Crystal & Space group & Theory & Volume [Å³ per atom] \\
\hline
MgNiIr$_{2}$ intermetallic & C2/m & r²SCAN & 14 \\
PdAu$_{8}$Zn$_{2}$ intermetallic & C2/m & r²SCAN & 17 \\
potassium gadolinium niobium oxide (KGd$_{2}$NbO$_{6}$) & C2/m & r²SCAN & 14 \\
samarium rhodium boride (SmRh$_{4}$B$_{4}$) & P4$_{2}$/nmc & r²SCAN & 12 \\
CrHI4 & C2/c & r2SCAN+U+rVV10 & 37 \\
MgRh$_{2}$Zn$_{2}$Ga$_{2}$ intermetallic & R-3m & r²SCAN & 15 \\
calcium rhenium hydride (Ca$_{3}$ReH$_{7}$) & P6$_{3}$/mmc & r²SCAN & 13 \\
Ba3Si3ON5Cl & Cc & r²SCAN & 17 \\
YCo$_{3}$Zn$_{2}$ intermetallic & P6/mmm & r²SCAN & 15 \\
La$_{5}$Si$_{2}$Bi$_{2}$ & Cmce & r2SCAN+rVV10 & 31 \\
rubidium cerium vanadium selenide (Rb$_{2}$Ce$_{2}$VSe$_{6}$) & C2/m & r2SCAN+rVV10 & 31 \\
CaAu$_{6}$Ga$_{4}$ intermetallic & P-6 & r²SCAN & 20 \\
Ca6Rh2Au & Immm & r²SCAN & 27 \\
MgPdPtGa intermetallic & F-43m & r²SCAN & 15 \\
Cs$_{2}$Pd(SeO$_{3}$)$_{2}$ & C2/m & r²SCAN & 22 \\
lanthanum gallium silicide (La$_{6}$GaSi$_{2}$) & Immm & r²SCAN & 30 \\